trigonal Ti6O (#163) | r²SCAN | Ti-site V_zz: -2.63 ×10²¹ V/m² | titanium electric field gradient (EFG) asymmetry parameter: 0.39 | size of the Ti NMR quadrupolar coupling C_Q: 15.7 MHz | highest Ti NQR frequency: 3.31 MHz | O-site V_zz: -0.18 ×10²¹ V/m² | oxygen electric field gradient (EFG) asymmetry parameter: 0.00